Calculated properties

Calculations on the band of the antisymmetric Ti-Cl stretch of Cl bonded to Ti (mixed with the bend of OH bonded to Hf and Ti; Hf-O stretch of OH bonded to Hf and Ti; the higher in wavenumber of 2 such; one mode per cell) at the reacting site after the step Hf-O-H* + TiCl4 → Hf-O-TiCl3* + HCl (earlier: HfCl4 binds at O-H and loses Cl as HCl, then H2O replaces the grafted group's Cl with OH, releasing HCl (three times)) on α-cristobalite SiO₂(101) with a single-silanol density of 4.9 nm⁻² (supercell cross-section 1.6 nm²) with r2SCAN+rVV10 (remark: not checked against measurements; the product may have lower forms) yield a per-cell infrared absorption intensity for light polarized normal to the surface of 150 km/mol.